Computed values

formula  symmetry  method  total magnetic moment per atom [μ_B/atom]
cubic Ti2Sc2O7  Fd-3m  HSE06 hybrid DFT  0.0
tetragonal Ta8InY7Sr16O48  I4/m  r2SCAN meta-GGA  0.0
tetragonal Zn4MgY3  P4/mmm  r2SCAN+rVV10  0.0
alpha-Al8Cr5  -  r2SCAN meta-GGA  0.1
monoclinic Pd4Mg7Ca3  C2/m  r2SCAN+rVV10  0.0
hexagonal GaZr3C2  P6_3/mmc  GGA-PBEsol  0.0
tetragonal InKTe2  I-42d  r2SCAN+rVV10  0.0
monoclinic UCd2O5  C2/c  r2SCAN meta-GGA  0.0
AgGeAsS  R3m  r2SCAN meta-GGA  0.0
rhombohedral Ta2CuLiO6  R3  r2SCAN meta-GGA  0.0
tetragonal Pt3PdNi4  P4/mmm  r2SCAN meta-GGA  0.6
tetragonal Au2CuAsSe4  I-4  r2SCAN+rVV10  0.0
Cs2Te  Fm-3m  r2SCAN+rVV10  0.0
orthorhombic Cu4TeS3  Pmn2_1  r2SCAN meta-GGA  0.0
trigonal Co5Fe  P-3m1  r2SCAN+rVV10  2.1
tetragonal ReNb2B2  P4/mbm  r2SCAN meta-GGA  0.0